Computed values

With G₀W₀@HSE06, we obtain for HgBeS2 (space group I-42d, #122) (start: HSE06) a minimum direct G0W0 band gap (HSE06 starting point) of 3.15 eV and a minimum direct gap minus fundamental gap (G0W0 on HSE06) of 0.00 eV.

With r2SCAN (on a learned potential's structures, which DFT didn't relax again where its forces were small, with any size correction from that potential's own relaxations), we obtain for corundum-type In2O3 (space group R-3c) a 3D percolation barrier for interstitial H migration of 0.707 eV.